| Formula | Symmetry | System | Theory | Remark | Result |
|---|---|---|---|---|---|
| HfNi2As2 (hafnium nickel arsenide) | P-3m1 | neutral Hf antisite on the Ni site, 30-atom host supercell | PBEsol+DMFT | - | maximum dynamically screened moment of a d shell in the paramagnetic state 0.055 Bohr magnetons; max. instantaneous d moment 0.990 Bohr magnetons |
| CeHg3 intermetallic | P6_3/mmc | - | DFT-LDA | - | net magnetic moment μ 0.19 μ_B/atom |
| La2Ru2Al intermetallic | C2/c | - | r2SCAN meta-GGA | - | E_form -0.44 eV atom⁻¹ |
| ZrP2O6F2 | P-3m1 | ultrathin sheet, number of layers: 3 | r2SCAN+D3(BJ)-ATM | - | electron affinity (EA) 3.46 eV |
| La3Ni7Cu2 | C2/m | - | r2SCAN meta-GGA | - | shortest interatomic distance 2.480 Å |
| Ca2AlGaO5 (calcium aluminum gallium oxide) | P1 | - | r2SCAN meta-GGA | - | E_form -3.00 eV atom⁻¹ |
| IrZn15 | P-6m2 | Ag substituting for Zn (site 1 of 5), 1 in 45 | DFT (PBEsol) | - | substitution energy E_sub -0.12 eV |
| β1-potassium hexafluorouranate(IV) | - | - | M11 | doubtful | calculated largest eigenvalue gap in the neighborhood of the Fermi level 9.453 eV |
| In2Ga2AsSb3 | Pm | neutral Sb-on-Ga antisite (next to 4 Sb), 32-atom cell, from the pure elements | MACE-MPA-0 (machine-learned potential) | - | defect formation energy 1.16 eV |
| Au (gold) | C2/m | substitutional Pt (site 2 of 2), 1-in-27 replacement | MACE-MPA-0 (machine-learned potential) | - | substitution energy E_sub 0.13 eV |
| Zn2AlNO2 | Cmc2_1 | - | DFT (PBEsol) | - | calculated largest eigenvalue gap in the neighborhood of the Fermi level 1.782 eV; calculated occupied-unoccupied gap 1.782 eV |
| Cu4Mg2SiGeS8 | Amm2 | - | r2SCAN meta-GGA | - | E_form -0.80 eV atom⁻¹ |
| Au4MgIn7 intermetallic | Immm | near pair | r2SCAN meta-GGA | - | shortest Mg···Mg pair distance d_min 3.325 Å |
| Ga3Al2P4Sb(1 0 0) surface | Imm2 | 7.9 Å thick film | r2SCAN meta-GGA | - | surface energy σ 0.80 J m⁻² |
| La6In2N (lanthanum indium nitride) | Fm-3m | C incorporated on the N sublattice, 1-in-4 replacement | r2SCAN+SOC | - | DOS within ~0.4 eV of EF 0.924 states/eV per atom |
| AgGeAsO5 | C2/c | neutral As vacancy, 32-atom host supercell | RS-DDH | doubtful | calculated largest eigenvalue gap in the neighborhood of the Fermi level 1.961 eV |
| V4InC2As(11-20) surface | P-6m2 | 6.0 Å thick film | HSE06 hybrid DFT | - | electron work function 4.07 eV |
| ZrAg2In | P4mm | neutral Zr-on-Ag antisite (12-fold site), 32-atom cell, from the pure elements | DFT (PBEsol) | - | defect formation energy 0.03 eV |
| MgCd3S3Se | P1 | Cu incorporated on the Cd sublattice (next to 3 S and 1 Se), 1-in-12 replacement | DFT (PBEsol) | doubtful: the moment doesn't fit the electron count, so bands are partly filled on this k-mesh | calculated largest eigenvalue gap in the neighborhood of the Fermi level 0.956 eV; calculated occupied-unoccupied gap 0.000 eV |
| HfTiTaPd intermetallic | P4mm | (1 1 0) facet, 11.4 Å thick film | DFT (PBEsol) | - | surface energy σ 2.20 J m⁻² |
| Sc3Ru2Ni intermetallic | P4/mmm | Zn incorporated on the Ni sublattice, 1-in-4 replacement | r2SCAN+rVV10 | - | substitution energy E_sub 0.19 eV |
| Pt3Si (platinum silicide) | Pnma | As incorporated on the Si sublattice, 1-in-8 replacement | r2SCAN meta-GGA | - | substitution energy E_sub 1.92 eV |
| Nb3Se12I | P4/mnc | - | PET-OMat-S (machine-learned potential) | - | K0 13 GPa |
| YFe4Sn6 intermetallic | - | (001) thin film, ~9 Å thick, indexed on the ordered crystal's axes, outermost Sn replaced by Ge | DFT (PBEsol) | - | electron work function 4.81 eV |